First-principles data

We ran ωB97M-V/C-PCM//B3LYP-D4 with no outer waters on the substitution of C6H5N3 for H2O in aqueous [Cu(H2O)6]²⁺ to form [Cu(C6H5N3)(H2O)5]²⁺ (ligand, in any protonation state: benzotriazole) (remark: the same calculation in ωB97M-V/SMD missed its lab check; a structure keeps a stray imaginary mode) and found that its log10 of the stability constant at 25 °C is 2.9. When the reaction [Ga(H2O)6]³⁺ + C3H4N2 ⇌ [Ga(C3H4N2)(H2O)5]³⁺ + H2O in aqueous solution (ligand, in any protonation state: pyrazole) is calculated with ωB97M-V/SMD//B3LYP-D4 with no outer waters (remark: this method missed its lab check; the method's mean absolute error on like measurements is 8.1 log units), the log10 of the stability constant at 25 °C is 3.4 and the standard Gibbs free energy change for the reaction at 25 °C is -19.2 kJ/mol. When the substitution of NH2OH for H2O in aqueous [Hg(H2O)6]²⁺ to form [Hg(NH2OH)(H2O)5]²⁺ (ligand, in any protonation state: hydroxylamine) is calculated with r2SCAN-D4/SMD//B3LYP-D4 with no outer waters (remark: the same calculation in ωB97M-V/SMD missed its lab check; the method's mean absolute error on like measurements is 8.8 log units), the log10 of the stability constant at 25 °C is 6.6. When the reaction [Cu(H2O)6]²⁺ + C2H3N4⁻ ⇌ [Cu(C2H4N4)(OH)(H2O)3]⁺ + 2 H2O in aqueous solution (ligand, in any protonation state: 3-amino-1,2,4-triazole) is calculated with LC-ωPBE-D3(BJ)/SMD//B3LYP-D4 with no outer waters (remark: the same calculation in ωB97M-V/SMD missed its lab check; the method's mean absolute error on like measurements is 8.8 log units), the log10 of the stability constant at 25 °C is 19.6. We ran r2SCAN-D4/SMD//B3LYP-D4 with 12 explicit outer waters on [Cr(H2O)6]³⁺(aq) + C2H2N3⁻(aq) ⇌ [Cr(C2H3N3)(OH)(H2O)4]²⁺(aq) + H2O (ligand, in any protonation state: 1,2,4-triazole) (remark: the same calculation in ωB97M-V/SMD missed its lab check; the method's mean absolute error on like measurements is 1.9 log units) and found that its log10 of the stability constant at 25 °C is 7.9. We ran r2SCAN-D4/SMD//B3LYP-D4 with no outer waters on the aqueous complex-formation reaction Cu(H2O)4⁺ + CHO2⁻ = Cu(CHO2)(H2O)2⁰ + 2 H2O (ligand, in any protonation state: formate) (remark: the same calculation in ωB97M-V/SMD missed its lab check; the method's mean absolute error on like measurements is 8.8 log units) and found that its log10 of the stability constant at 25 °C is 7.9. When the reaction [Ni(H2O)6]²⁺ + C6H12NO4⁻ ⇌ [Ni(C6H12NO4)(H2O)2]⁺ + 4 H2O in aqueous solution (ligand, in any protonation state: bicinate) is calculated with r2SCAN-D4/SMD//B3LYP-D4 with no outer waters (remark: the same calculation in ωB97M-V/SMD missed its lab check; the method's mean absolute error on like measurements is 8.8 log units), the log10 of the stability constant at 25 °C is 18.0. When the reaction [In(NH2OH)2(H2O)4]³⁺ + NH2OH ⇌ [In(NH2OH)3(H2O)3]³⁺ + H2O in aqueous solution (ligand, in any protonation state: hydroxylamine) is calculated with PBE0-D3(BJ)/SMD//B3LYP-D4 with no outer waters (remark: the same calculation in ωB97M-V/SMD missed its lab check; the method's mean absolute error on like measurements is 8.8 log units), the log10 of the stability constant at 25 °C is 3.8. We ran ωB97M-V/SMD//B3LYP-D4 with no outer waters on aqueous F⁻ association ([Sn(H2O)5]²⁺ + F⁻ = [SnF(H2O)3]⁺ + 2 H2O) (remark: this method missed its lab check; the method's mean absolute error on like measurements is 8.1 log units) and found that its log10 of the stability constant at 25 °C is 22.5 and its standard Gibbs free energy change for the reaction at 25 °C is -128.3 kJ/mol. We ran r2SCAN-D4/SMD//B3LYP-D4 with 12 explicit outer waters on the ligand substitution [Zn(H2O)6]²⁺ + CO3²⁻ ⇄ [Zn(HCO3)(OH)(H2O)4]⁰ + H2O in aqueous medium (ligand, in any protonation state: carbonate) (remark: the same calculation in ωB97M-V/SMD missed its lab check; the method's mean absolute error on like measurements is 1.9 log units) and found that its log10 of the stability constant at 25 °C is 5.8. We ran PBE0-D3(BJ)/SMD//B3LYP-D4 with 12 explicit outer waters on the aqueous equilibrium [Zn(H2O)6]²⁺ + SO4²⁻ ⇌ [Zn(SO4)(H2O)5] + H2O (ligand, in any protonation state: sulfate) (remark: the same calculation in ωB97M-V/SMD missed its lab check; the method's mean absolute error on like measurements is 2.2 log units) and found that its log10 of the stability constant at 25 °C is 5.1. When the aqueous equilibrium [Zn(H2O)6]²⁺ + CH5N ⇌ [Zn(CH5N)(H2O)5]²⁺ + H2O (ligand, in any protonation state: methylamine) is calculated with LC-ωPBE-D3(BJ)/SMD//B3LYP-D4 with no outer waters (remark: the same calculation in ωB97M-V/SMD missed its lab check; the method's mean absolute error on like measurements is 8.8 log units), the log10 of the stability constant at 25 °C is 4.4.